Simulation summary

| Compound | Space group | System | Method | Result |
|---|---|---|---|---|
| intermetallic RuAl | No. 221 | N-N pair (interstitial N), CsCl prototype, 108-site supercell, pair distance 3.02 Å, 2 common host neighbours, both N coordinated by 2 Al and 4 Ru | r²SCAN | change in relaxation volume upon pair formation 0.2 Å3; max. displacement of a matrix atom 0.35 Å; N Bader charge -1.68 e; closest N-Al contact 1.84 Å |
| Mo | No. 229 | Al-P pair (Al on Mo's site and P on Mo's site), separated by 4.47 Å, their lattice sites by 4.46 Å, 2 host atoms adjacent to both, 108-site supercell | r²SCAN | change in relaxation volume upon pair formation -0.1 Å3; max. displacement of a matrix atom 0.05 Å; Al Bader charge 1.05 e; closest Al-Mo contact 2.76 Å; Al off-site displacement 0.00 Å; P Bader charge -1.01 e |
| Ru | No. 194 | Cl-H pair (Cl off-centre on a vacant Ru site and interstitial H), 96-site cell, pair separation 3.47 Å, no common host neighbours, Cl with 3 and H with 6 Ru neighbours | r²SCAN | change in relaxation volume upon pair formation -0.1 Å3; max. displacement of a matrix atom 0.08 Å; Cl Bader charge -0.47 e; closest Cl-Ru contact 2.30 Å; Cl off-site displacement 0.55 Å; H Bader charge -0.21 e |
| NiSi (nickel silicide) | No. 62 | Pt-C pair (Pt on Ni's site and C off-centre on a vacant Ni site), MnP-type lattice, 96-site supercell, 3.37 Å apart on sites 2.69 Å apart, with 1 host neighbour(s) in common, C next to 4 Si and 1 Ni | r²SCAN | change in relaxation volume upon pair formation 0.5 Å3; max. displacement of a matrix atom 0.57 Å; Pt Bader charge -1.77 e; closest Pt-Si contact 2.38 Å; Pt off-site displacement 0.13 Å; C Bader charge -2.55 e |